Calculated properties

Compound & Symmetry & Functional & Energy of mixing from SnHfBr6 and GeHfBr6 in the C2/m structure [meV/atom] \\
\hline
SnGeHf$_{2}$Br$_{12}$ & C2/m, monoclinic & rev-vdW-DF2 & 1.098 \\